{"compound": "zinc-blende SiC (3C, F-43m) with 6.25% Cd substitution on the Si sublattice (3.0×10²¹ dopants/cm³)", "system": "without spin-orbit coupling, periodic arrangement of neutral dopant atoms, undoped bulk r2SCAN cell dimensions", "method": "HSE06 on r2SCAN geometries", "remark": "not checked against measurements; its carriers are neither clearly free nor bound; the valence band edge is ill-defined", "computed mean energy of the lowest minority-spin impurity band in the gap above the valence band edge [eV]": 0.64, "computed low-energy edge of the first minority-channel impurity band in the forbidden gap, referenced to the valence band edge [eV]": 0.45, "computed EIB,top − E_VBM for the lowest minority-spin in-gap impurity band [eV]": 1.24, "electron filling of the lowest-energy minority-spin impurity band in the bandgap [%]": 94, "Cd site-projected fraction of the lowest minority-channel impurity band in the gap [%]": 21, "weight of the lowest minority-spin in-gap impurity band on the atoms neighboring Cd [%]": 44}
{"compound": "4H polytype of SiC (P6₃mc) in which cadmium occupies 1.56% of the carbon sites (7.6×10²⁰ dopants per cm³)", "system": "periodic supercell, dopant charge state q = 0, h site next to 4 Si, undoped r2SCAN cell parameters, site point group 3m, SOC not included", "method": "TASK on r2SCAN geometries", "remark": "not checked against measurements", "computed mean energy of the lowest minority-spin impurity band in the gap above the valence band edge [eV]": 1.92, "computed low-energy edge of the first minority-channel impurity band in the forbidden gap, referenced to the valence band edge [eV]": 1.83, "computed EIB,top − E_VBM for the lowest minority-spin in-gap impurity band [eV]": 1.97, "electron filling of the lowest-energy minority-spin impurity band in the bandgap [%]": 100, "Cd site-projected fraction of the lowest minority-channel impurity band in the gap [%]": 29, "weight of the lowest minority-spin in-gap impurity band on the atoms neighboring Cd [%]": 29}